Compound; Space group; System; Method; 5 nm particle formation energy from slabs optimized with a machine learning potential rather than DFT [eV atom⁻¹]
orthorhombic YWB4; Pbam; -; r2SCAN+rVV10, with faces that a learned potential relaxed and DFT didn't; -0.406
trigonal CaZn7O8; P3m1; -; r2SCAN+rVV10, with faces that a learned potential relaxed and DFT didn't; -1.704
orthorhombic SrPdGa3; Cmcm; face: (0 1 0); r2SCAN+rVV10, with faces that a learned potential relaxed and DFT didn't; -0.491
tetragonal GdGa6; P4/nbm; -; r2SCAN, with faces that a learned potential relaxed and DFT didn't; -0.187
orthorhombic Cu2NiO3; Pmmn; -; r2SCAN, with faces that a learned potential relaxed and DFT didn't; -0.759
Ta2Al4C5; R-3m; -; r2SCAN, with faces that a learned potential relaxed and DFT didn't; -0.178
orthorhombic BaY2NiO5; Immm; -; r2SCAN, with faces that a learned potential relaxed and DFT didn't; -2.922
monoclinic Ca2Ge3O8; C2/m; -; r2SCAN, with faces that a learned potential relaxed and DFT didn't; -2.264
monoclinic Hf2Co3Ni4; C2/m; -; r2SCAN, with faces that a learned potential relaxed and DFT didn't; -0.097
hexagonal Hf3Pd2PtGa3; P-6; -; r2SCAN, with faces that a learned potential relaxed and DFT didn't; -0.580
triclinic Li3Ga(BO3)2; P-1; -; r2SCAN, with faces that a learned potential relaxed and DFT didn't; -2.376
orthorhombic Rb2PtAs2; Cmcm; -; r2SCAN+rVV10, with faces that a learned potential relaxed and DFT didn't; -0.500
monoclinic Pd5Se4; P21/c; -; r2SCAN, with faces that a learned potential relaxed and DFT didn't; -0.174
CuFeO3; R-3; -; r2SCAN+U+rVV10, with faces that a learned potential relaxed and DFT didn't; -1.103
orthorhombic Mg3WN4; Pmn21; -; r2SCAN+rVV10, with faces that a learned potential relaxed and DFT didn't; -0.935
monoclinic BiGe2Te4; C2/m; -; r2SCAN+rVV10, with faces that a learned potential relaxed and DFT didn't; 0.039
orthorhombic Bi2GeO5; Cmc21; face: (1 0 0); r2SCAN+rVV10, with faces that a learned potential relaxed and DFT didn't; -1.489
tetragonal HfTi3Sb2; I4mm; -; r2SCAN, with faces that a learned potential relaxed and DFT didn't; -0.296
V5GaC2; P63/mmc; -; r2SCAN, with faces that a learned potential relaxed and DFT didn't; -0.182
orthorhombic In4AsP3; Amm2; -; r2SCAN+rVV10, with faces that a learned potential relaxed and DFT didn't; -0.169
stannite Cu2CdSnS4; I-42m; face: (1 0 1); r2SCAN+rVV10, with faces that a learned potential relaxed and DFT didn't; -0.420
orthorhombic LaY2Co; Pnma; -; r2SCAN, with faces that a learned potential relaxed and DFT didn't; 0.194
EuCu2O4; I41/a; -; r2SCAN, with faces that a learned potential relaxed and DFT didn't; -1.515
PtSe; P42/m; face: (0 0 1); r2SCAN+rVV10, with faces that a learned potential relaxed and DFT didn't; -0.159
orthorhombic Cd3BeS4; Pmn21; -; r2SCAN+rVV10, with faces that a learned potential relaxed and DFT didn't; -0.763
triclinic Ba3Al3N5; P-1; -; r2SCAN, with faces that a learned potential relaxed and DFT didn't; -1.043
Ti6AuZn; Pm-3; -; r2SCAN+rVV10, with faces that a learned potential relaxed and DFT didn't; 0.032
ZnIn2Te4; I-4; -; r2SCAN+rVV10, with faces that a learned potential relaxed and DFT didn't; -0.327
cubic ZrB12; Fm-3m; -; r2SCAN, with faces that a learned potential relaxed and DFT didn't; -0.039
hexagonal YCo5; P6/mmm; -; r2SCAN, with faces that a learned potential relaxed and DFT didn't; 0.167
monoclinic Ba2SnS4; P21/c; -; r2SCAN+rVV10, with faces that a learned potential relaxed and DFT didn't; -1.596
La6Rh3Pd; P21/m; face: (0 0 1); r2SCAN+rVV10, with faces that a learned potential relaxed and DFT didn't; -0.428